{"compound": "Mo3As", "space_group": "P4/nmm, No. 129", "method": "DFT (r2SCAN)", "V/N [Å³ per atom]": 15.8}
{"compound": "2H-VSe2", "method": "optB86b-vdW", "remark": "the magnetic order is undecided", "magnetization M [Bohr magnetons per atom]": 0.30}
{"compound": "Ir4B3H(1 1 2) surface", "space_group": "I4/mcm, No. 140", "method": "DFT (PBEsol)", "remark": "perhaps lowered by a distortion", "E_surf [J/m^2]": 0.45}
{"compound": "W3Al2N6", "space_group": "Cm, No. 8", "method": "hybrid DFT (HSE06)", "computed direct band gap [eV]": 1.91, "computed E_g (with SOC) [eV]": 1.53}
{"compound": "Sr4O3", "space_group": "Pm-3m, No. 221", "method": "r²SCAN+rVV10", "V/N [Å³ per atom]": 20.2}
{"compound": "Zr2AlSiTe2", "space_group": "P-4m2, No. 115", "method": "DFT (r2SCAN)", "shear elastic modulus [GPa]": 31, "Young's modulus [GPa]": 73}
{"compound": "Ca4Ga6O14", "space_group": "Cmc21, No. 36", "method": "hybrid DFT (HSE06)", "V/N [Å³ per atom]": 15.7}
{"compound": "Ni8Zn3GeSi12", "space_group": "F-43m", "method": "DFT (r2SCAN)", "shear elastic modulus [GPa]": 63, "Young's modulus [GPa]": 168}
{"compound": "Ti2MnN3", "space_group": "P-3m1, No. 164", "method": "r²SCAN, at 300 K with vibrations", "phonon-corrected volume V at 300 K from the r2SCAN meta-GGA [Å³ per atom]": 9.63}
{"compound": "Sc8GeTe12", "space_group": "P-3m1, No. 164", "method": "r²SCAN+rVV10", "computed E_gap [eV]": 0.00}
{"compound": "Sr8SiBi2Te3", "space_group": "C2, No. 5", "method": "r²SCAN+rVV10", "magnetization M [Bohr magnetons per atom]": 0.00}
{"compound": "RuCrLa2O6(1 1 2) surface", "space_group": "P21/c, No. 14", "method": "DFT (r2SCAN)", "E_surf [J/m^2]": 1.32}
{"compound": "CrHg3O5", "space_group": "P3, No. 143", "method": "DFT (r2SCAN)", "enthalpy of formation [eV per atom]": -0.98}
{"compound": "Mo3Li4S5", "space_group": "P-1, No. 2", "method": "DFT (r2SCAN)", "magnetization M [Bohr magnetons per atom]": 0.00}
{"compound": "Ga3Ti2N(01-12) surface", "space_group": "P-3m1, No. 164", "method": "r²SCAN+rVV10", "E_surf [J/m^2]": 1.30}
{"compound": "KBa7Bi3Se3", "space_group": "R3", "method": "r²SCAN+rVV10", "magnetization M [Bohr magnetons per atom]": 0.00}